Computed values

AgGaGeSe4 (space group I-4) by r2SCAN+rVV10 -> formation energy -0.4 eV per atom
Sr6AlIr2O12 (space group C2/m) by DFT-r2SCAN -> formation energy -2.5 eV per atom
LiYS2 (space group R-3m) by DFT-r2SCAN -> formation energy -2.1 eV per atom
CaMg30VO32 (space group P4/mmm) by r2SCAN+U -> formation energy -3.0 eV per atom